Calculated properties

Calculations on a Zn atom (bonded to 3 O; to 4 O without the defect; 3.05 Å from the defect) at an O vacancy holding one H (charge +1; as H on metal; the missing O was bonded to 2 In and 2 Zn; nearest metals In at 1.9 Å, In at 2.4 Å, Zn at 2.8 Å, Zn at 2.8 Å and Zn at 3.0 Å) in amorphous InGaZnO4 (cooled at 270 K/ps) with HSE06 on r2SCAN geometries (remark: such values missed their lab check; a learned potential made the glass) yield a ⁶⁷Zn quadrupolar coupling constant C_Q of 56.3 MHz.